Computed values

Calculations on an As-on-Ni substitution (site 2 of 2) in trilayer nickelate La-438 (1 in 6) with LDA yield a density of electronic states g(E) within roughly 0.4 eV on either side of the Fermi level of 0.398 states/eV per atom, a spin polarisation of the electronic states near the Fermi level of -15.58 %, a total spin moment ms of the cell of 1.293 μB and a maximum spin magnetic moment on a single atom of 0.466 μB. Calculations on the (11-20) trigonal CoAuIn3 surface (P3m1) (6.7 Å film) with r2SCAN yield a density of electronic states g(E) within roughly 0.2 eV on either side of the Fermi level of 0.605 states/eV per atom. Calculations on a 2D slab of monoclinic Hf5SSe8Te (Cm) (2 layers) with rVV10 yield a cleaving energy of 0.39 J/m2. Calculations on C substituting for B in Sc2Rh4Pt2B (I4/mmm) (1 in 4) with PBEsol yield an energy of substitution of 1.25 eV. With PBEsol, we obtain for a S-on-O substitution in cubic Cu3BiO4 (Pm-3n) (1 in 16) a density of electronic states g(E) within roughly 0.4 eV on either side of the Fermi level of 0.408 states/eV per atom. With optPBE-vdW, we obtain for the (010) monoclinic NiCo2Se4 surface (C2/m) (8.9 Å film) (remark: doubtful: it includes the strain energy of another functional's geometry) a surface energy per unit area of 0.75 J/m2. Calculations on tetragonal Fe2NiGa (P4/mmm) with PET-OMat-S (machine-learned potential) yield a G_Hill of 56.16 GPa, an aggregate Young's modulus Y (VRH) of 149.0 GPa, a C11 of 171.6 GPa, a C12 of 151.4 GPa, a C13 of 103.0 GPa and a C33 of 232.6 GPa. Calculations on a Ga-on-Zn substitution in cubic Zn4P6N12O (I-43m) (1 in 8) with PBEsol yield a total spin moment ms of the cell of 1 μB and a maximum spin magnetic moment on a single atom of 0.173 μB. With r2SCAN, we obtain for the (100) surface of SrPtAl2Si (I4mm) (10.5 Å film) (remark: doubtful) a density of electronic states g(E) within roughly 0.2 eV on either side of the Fermi level of 0.354 states/eV per atom. Calculations on a neutral Cu-on-Ag antisite in AgCuZn2 (I-4m2) (36-atom cell) with r²SCAN+D4 yield a density of electronic states g(E) within roughly 0.4 eV on either side of the Fermi level of 0.206 states/eV per atom. With PBEsol, we obtain for tetragonal ordered LaP0.5As0.5 (P4/mmm) a C33 of 175.6 GPa, a C44 of 30.50 GPa, a Voigt-Reuss-Hill Poisson ratio ν_VRH of 0.252, a longitudinal wave speed cL in a polycrystal of 4.816 km s⁻¹, a transverse sound velocity vt of the polycrystalline aggregate of 2.773 km s⁻¹ and a Debye characteristic temperature from elastic data of 303.3 K. With HSE06, we obtain for the (11-20) trigonal Au5CuSn6 surface (P-31m) (7.4 Å film) a work function of 4.28 eV. Calculations on a Ge-on-In substitution (site 1 of 3) in orthorhombic YSc2In3N6 (Pmm2) (1 in 6) with r2SCAN yield a length of lattice vector a of 3.274 Å, a b-axis lattice constant of 4.671 Å, a length of lattice vector c of 9.758 Å, an average bond length at the dopant site (6 nearest neighbors) of 2.239 Å and a change in average atomic volume of -1.103 %. With r2SCAN, we obtain for orthorhombic Ag2Nb3Se6Te (Amm2) a length of lattice vector a of 8.643 Å, a b-axis lattice constant of 10.37 Å, a length of lattice vector c of 6.008 Å, a D_calc of 6.758 g/cc, a mean distance to the closest neighbouring atom of 2.621 Å and a separation of the closest pair of atoms of 2.580 Å. Calculations on a neutral Rh antisite on the In site in rhombohedral SrRhZnIn (R3m) (32-atom cell) with r2SCAN (remark: doubtful: the average over energy may be far from the value at the Fermi level itself, and can even change the other way) yield a density of electronic states g(E) within roughly 0.4 eV on either side of the Fermi level of 0.558 states/eV per atom. With r2SCAN, we obtain for Mg substituting for Al in Al2MnWO8 (Cmmm) (1 in 4) an energy of substitution of 2.93 eV. With r2SCAN, we obtain for Ta substituting for Sc (14-fold site) in Sc3VRu4 (P4/mmm) (1 in 12) a density of electronic states g(E) within roughly 0.4 eV on either side of the Fermi level of 0.472 states/eV per atom. Calculations on Mn3Fe3PtNi (P4mm) with PBEsol yield a net magnetic moment μ of 0.69 μ_B/atom. Calculations on the (010) orthorhombic strontium trisulfide surface (Aea2) (8.1 Å film) with HISS yield a calculated minimum direct band gap of 3.050 eV. Calculations on a neutral Hf antisite on the Pt site (site 3 of 4) in tetragonal Hf2Pt9Bi (P4/mmm) (24-atom cell, from the pure elements) with r2SCAN yield a ΔEf of 0.71 eV. With optB86b-vdW, we obtain for cubic Ir2AuTe4 (Fd-3m) a density of electronic states g(E) within roughly 0.4 eV on either side of the Fermi level of 0.384 states/eV per atom. With MS-B86bl, we obtain for the (100) surface of Mg4PdAl (I422) (10.1 Å film) (remark: doubtful) a density of electronic states g(E) within roughly 0.2 eV on either side of the Fermi level of 0.446 states/eV per atom. Calculations on a K-on-Rb substitution in trigonal RbMgCrF6 (P312) (25% K) with AM05+U yield a total spin moment ms of the cell of 12 μB and a maximum spin magnetic moment on a single atom of 2.960 μB. With r2SCAN, we obtain for tetragonal Mn2IrCo2PdGa2 (P-4m2) a length of lattice vector a of 4.209 Å, a length of lattice vector c of 5.909 Å, a D_calc of 10.56 g/cc, a mean distance to the closest neighbouring atom of 2.566 Å and a mean nearest-neighbour (NN) distance of palladium for a coordination number of 8 of 2.579 Å. With HISS, we obtain for the (100) surface of NaCoF3 (Pnma) (11.2 Å film) (remark: not the ground state) an EA of 1.84 eV. With SOGGA, we obtain for the (11-20) rhombohedral Sc4Ag2ZnGa surface (R-3m) (9.5 Å film) (remark: doubtful: it includes the strain energy of another functional's geometry) a surface energy per unit area of 1.42 J/m2. Calculations on trigonal ZrNbCN (P3m1) with LDA (remark: doubtful: it includes the strain energy of another functional's geometry) yield a formation enthalpy of -1.29 eV/atom. With r2SCAN, we obtain for a neutral Cd vacancy in MgCdZn4S6 (R3m) (48-atom cell, from the pure elements) (remark: doubtful) a ΔEf of 4.00 eV. Calculations on a sheet of TiNbMoS6 with GFN1-xTB (tight binding) (remark: doubtful: the cell and its end members may not have kept one structure) yield an E_mix (reference: Ti2MoS6 and Nb2MoS6 sheets of the same type) of -2.329 meV per atom. With PBEsol, we obtain for the (001) monoclinic nickel metasilicate surface (C2/c) (7.3 Å film) a maximum spin magnetic moment on a single atom of 1.591 μB. Calculations on the (100) surface of Ca2Mg5Y (I4/mmm) (10.7 Å film) with HSE06 yield a density of electronic states g(E) within roughly 0.2 eV on either side of the Fermi level of 0.573 states/eV per atom. Calculations on tetragonal Cu2NiAlTe4 (I-42m) with LDA yield a density of electronic states g(E) within roughly 0.4 eV on either side of the Fermi level of 0.684 states/eV per atom.